Calculated properties

- aminated monoclinic HfO2(001), with 3.8 bridging NH2 and 3.8 bridging OH per nm², reaction N-H* + HfCl4 → N-HfCl3* + HCl (first ligand exchange), 1.06 nm² surface cell: HSE06-D3(BJ)//r2SCAN+rVV10 (remark: not checked against measurements) energy of adsorption before reaction, with negative values for bound states -2.65 eV, reaction energy for the lowest-energy site found, between separated reactants and separated products -1.26 eV
- hexagonal PbPt, r2SCAN lattice parameters and atomic positions: PBEsol + Boltzmann transport with a constant mean free path (remark: the same calculation in r2SCAN missed its lab check; the mean Hall coefficient's sign depends on the scattering that is assumed) ordinary Hall effect (OHE) coefficient in a weak a-axis magnetic field at 295 K (negative for electrons) -0.069 ×10⁻¹⁰ m³/C, ordinary Hall coefficient R0 in the low-field limit (T = 295 K, H ∥ c, negative for electrons) -0.633 ×10⁻¹⁰ m³/C, direction-averaged initial slope dρ_H/dB of the ordinary Hall resistivity at 295 K (negative if electron-like) -0.257 ×10⁻¹⁰ m³/C
- wurtzite Al0.67Sc0.33N with P on 2.08% of the anion sites, stress-free, one quasi-random Al32Sc16PN47 cell: DFT (LDA) (remark: not checked against measurements) a lattice parameter 3.263 Å, unit-cell parameter c 4.930 Å
- monoclinic ZrO2 [P21/c], Co on Zr's site: r2SCAN with HSE06 band edges (remark: less sure for a partly filled d or f shell; a charge may not be stable; the carriers may be the host's own; the host's gap may be too narrow; this method missed its lab check) (2+/3+) triple donor level above the valence band 0.30 eV, (2+/3+) triple donor level below the conduction band 4.91 eV
- EtOH adsorbed on Si(111), with one CH3 on each top Si atom, intact molecule, surface coverage 0.87 nm^-2: ωB97M-V//r2SCAN+rVV10 (remark: not checked against measurements) E_slab+ads − E_slab − E_ads,free -0.25 eV
- titanium disilicide (TiSi2) [No. 70], C54 phase, b < a < c, (001)[110] shear, all other stress components relaxed: DFT (r2SCAN) (remark: this method missed its lab check) theoretical shear strength at the first true-stress peak 16.7 GPa, ideal-strength-to-shear-modulus ratio 0.194
- P–Ba pair (neutral atoms, isolated), minimum-energy electronic state among those found: scalar-relativistic r2SCAN splitting between the two lowest-energy electron configurations found (R = 0.25 Å) 0.66 eV, splitting between the two lowest-energy electron configurations found (R = 0.3 Å) 0.94 eV, splitting between the two lowest-energy electron configurations found (R = 0.35 Å) 0.14 eV, splitting between the two lowest-energy electron configurations found (R = 0.4 Å) 0.42 eV, splitting between the two lowest-energy electron configurations found (R = 0.45 Å) 0.08 eV, splitting between the two lowest-energy electron configurations found (R = 0.6 Å) 0.34 eV
- InGaZnO4 in a low-density amorphous state at 5.53 g/cm³, O atom (bonded to 2 Ga and 1 Zn; 2.35 Å from the defect) at an O vacancy holding one H (charge -1; as H on metal; the missing O was bonded to 1 In and 2 Ga; nearest metals Ga at 1.6 Å, In at 2.1 Å, Ga at 2.5 Å, Zn at 3.4 Å and In at 3.5 Å): HSE06 on r2SCAN geometries (remark: such values missed their lab check; a learned potential made the glass; metals trap two of the electrons, and in HSE06 such forms are almost never as stable as charge +1; includes a lasting rearrangement of the glass) ¹⁷O quadrupolar coupling constant C_Q 5.30 MHz